DFT results

compound & system & method & remark & net Mo deposition per ALD cycle at 100 °C [atoms/nm²] & net Mo deposition per ALD cycle at 200 °C [atoms/nm²] & net Mo deposition per ALD cycle at 300 °C [atoms/nm²] & net Mo deposition per ALD cycle at 400 °C [atoms/nm²] \\
\hline
MoO2Cl2/SiH4 thermal ALD process for Mo on Mo(110) & doses: 10 Pa for 2 s then 100 Pa for 10 s, with 5 s purges & a mean-field microkinetic model on RPBE//rev-vdW-DF2 (worse than guessing on published processes) & this model missed its lab check; saturation is unsure, as dense layers rebuild the surface; no growth of Mo, with solid Si favoured; that may be false, as this functional puts deposition too far uphill & 0.00 & 0.00 & 0.00 & 0.00 \\